NbScP2I2 in Pm | GW (G0W0 from PBE) | calculated band gap 1.28 eV
YFe2Si2 in I4/mmm | PBEsol | density of states within about 0.2 eV of the Fermi level 0.937 states/eV per atom